DFT results

| crystal | space group | theory | Debye temperature from elastic constants [K] |
|---|---|---|---|
| NbPdTi2 | P4/mmm | PBEsol | 354.2 |
| CdO3Zn2 | Cmc2_1 | PBEsol | 318.3 |
| Cr2Fe6V | Immm | MACE-MPA-0 (machine-learned potential) | 476.8 |
| Ta4Pt | P-1 | PBEsol | 279.1 |
| In5P2As3 | C2 | PBEsol | 256.0 |
| LaZnSi | F222 | PBEsol | 372.3 |
| F6FeMgSn | C2 | PBEsol | 320.2 |
| AuPt4 | C2/m | PBEsol | 224.4 |
| TaNiAl2 | P4/mmm | PBEsol | 434.6 |
| ordered Cu2MgSi0.5Ge0.5Se4 | Amm2 | PET-OMAD-S+D3(BJ) (machine-learned potential) | 244.9 |
| Al6CuNiPt2 | Cm | PBEsol | 444.5 |
| CN2Si2Ti6 | C2 | PET-MAD-S 1.6 (machine-learned potential) | 644.3 |
| ordered Sr0.5Ca0.5Y2O4 | Amm2 | r2SCAN | 449.6 |
| FrKI2 | R-3m | PBEsol | 97.32 |
| Sc4Zr2Al2SiC | I4/mmm | GAM | 524.0 |
| Co2Ge4NbNi2W3 | Pm | SevenNet-0 (machine-learned potential) | 236.4 |